DFT results

Task: estimate the HSE06 result for Ra2MgH2S2 [I4/mmm].
Answer: computed band gap 3.6 eV

Q: What does r2SCAN+rVV10 give for LiHoGe2Te4 [Pbam]?
A: The bulk modulus is 34 GPa.

Task: estimate the r2SCAN result for Pt₃AlGeSi [P2₁/c].
Answer: formation energy -0.8 eV/atom

Q: What does r2SCAN give for Li3Cu12InTi4Te16 [I-43m]?
A: The density is 5.57 g/cm³ and the cohesive energy is 3.49 eV/atom.

Task: estimate the HSE06 result for ZnInS2Cl [P-4].
Answer: net magnetic moment 0.0 μB/atom

Task: estimate the r2SCAN+rVV10 result for a neutral Sb vacancy defect in BaSb₂Te₄ [Pnma] (Sb-rich conditions).
Answer: formation energy 1.4 eV

Q: What does r2SCAN give for a (001)-oriented TaNb₂Au surface [P4/nmm] (remark: on (001), O next to Au, H to Au and Ta)?
A: The energy of H2O's fragments side by side in r2SCAN is 0.24 eV.

Q: What does r2SCAN give for Hf7TeO16 [Pc]?
A: The formation energy is -3.4 eV/atom.

Task: estimate the r2SCAN result for Zr5Cd4PbB8 [P3m1].
Answer: volume 15 Å³/atom

Task: estimate the r2SCAN+U result for CaY₆Mn₅O₁₈ [P2₁].
Answer: magnetisation 0.63 T and lead of parallel spins over the best other order 5 meV per magnetic atom

Q: What does r2SCAN give for Nb₃Ge₂ [P4/mbm]?
A: The net magnetic moment is 0.0 μB/atom.

Q: What does r2SCAN+rVV10 give for RbAg2AsS4 [P3121]?
A: The shear modulus is 16 GPa and the Young's modulus is 43 GPa.

Q: What does derived from HSE06, and from the study of doping limits (r2SCAN+rVV10, against HSE06's band edges) give for KInGe₄Se₆S₄ [C222₁]?
A: The span between the two doping limits is 0.97 eV.

Q: What does r2SCAN give for Sr₁₁P₆O₂ [Ibam]?
A: The net magnetic moment is 0.0 μB/atom.

Q: What does r2SCAN0 give for Sr₃Y₈CrF₃₂ [Pm] (remark: the magnetic order is undecided)?
A: The largest atomic moment is 3.20 μB and the magnetisation is 0.08 T.

Q: What does HSE06 give for Li₃TaSe₄ [P4̄3m]?
A: The computed band gap is 3.5 eV.

Task: estimate the r2SCAN result for Th₂CTe [R3̄m].
Answer: formation energy -1.0 eV/atom

Task: estimate the r2SCAN result for Mg₂Mn₃O₈ [R3̄m].
Answer: computed least direct gap 2.57 eV

Q: What does r2SCAN give for CsSc₃Ir₁₁Sb₂ [P4/mmm]?
A: The formation energy is -0.5 eV/atom.

Q: What does r2SCAN give for KNb₂O₅ [C2/m]?
A: The net magnetic moment is 0.0 μB/atom.

Task: estimate the r2SCAN+rVV10 result for Rb₂BiSbTe₄ [R3̄m].
Answer: formation energy -0.7 eV/atom

Task: estimate the r2SCAN result for a (001)-oriented Mg₃Zn₁₆AlO(OH)₂₀F₁₉ surface [P1].
Answer: surface energy 0.7 J/m2

Task: estimate the HSE06 result for Sn₂WO₅ [P2₁/c].
Answer: computed band gap 2.9 eV

Q: What does r2SCAN give for MgCdZnAs₂ [P2₁/m]?
A: The computed band gap is 0.5 eV.

Q: What does r2SCAN give for Mg₄CuZn₄AlSi₁₀P₂₀ [I4̄]?
A: The net magnetic moment is 0.0 μB/atom.

Task: estimate the PBEsol result for Cu₂Be₃B [R3̄m].
Answer: bulk modulus 174 GPa

Q: What does r2SCAN give for tetragonal BaO₂ [I4/mmm]?
A: The hole self-trapping energy is 0.94 eV, the depth of the self-trapped hole's level is 2.14 eV and the depth of the level of a hole self-trapped on O is 2.14 eV.

Q: What does r2SCAN give for YHfN [R3̄m]?
A: The shear modulus is 60 GPa and the Young's modulus is 154 GPa.

Q: What does r2SCAN give for Sc₃Ti₄WTc₄Ru₄ [Fm3̄m]?
A: The shear modulus is 83 GPa and the Young's modulus is 220 GPa.

Q: What does r2SCAN give for HfFeCo [Imma]?
A: The shear modulus is 79 GPa and the Young's modulus is 204 GPa.

Q: What does r2SCAN give for Nb₃MoN₆ [P2₁/m]?
A: The density is 7.74 g/cm³, the cohesive energy is 6.35 eV/atom and the states at Fermi level is 0.116 per eV per atom.

Task: estimate the r2SCAN result for Pr₃Sm₂Ge₃ [P6₃/mcm].
Answer: density 6.91 g/cm³, energy above competing phases 15 meV/atom and states at Fermi level 0.75 per eV per atom